DFT results

| Compound | System | Method | Remark | Result |
|---|---|---|---|---|
| reaction Ru(C2H5)Cp(CO)2* → Ru(cyclo[CCHCHCHCH])(C2H5)(CO)2* + H* on Ru(0001) precovered with 1.9 (Cp) per nm² | surface cell area 1.59 nm² | optB88-vdW//rev-vdW-DF2 | the same calculation in rev-vdW-DF2 missed its lab check on clean surfaces' barriers | activation barrier from the adsorbed reactant 0.39 eV; energy of the transition state relative to the gas-phase reactant -2.32 eV; energy of the transition state less that on the clean surface, both relative to the gas 0.03 eV |
| reaction Al(N(CH3)2)(CH3)* → Al(CH3)* + N(CH3)2* on Mo(110) | - | rev-vdW-DF2 | this method missed its lab check | activation barrier from the adsorbed reactant 0.29 eV |
| CHCHCHCHCHCO* dissociation to CCHCHCHCHCO* + H* at the (111) surface of rhodium | - | rev-vdW-DF2 | this method missed its lab check | activation barrier from the adsorbed reactant 0.34 eV |
| CF$_{3}$C(O)O(a) → CF$_{3}$(a) + CO$_{2}$(a) on the iridium (211) surface | - | RPBE//rev-vdW-DF2 | - | activation barrier from the adsorbed reactant 2.35 eV |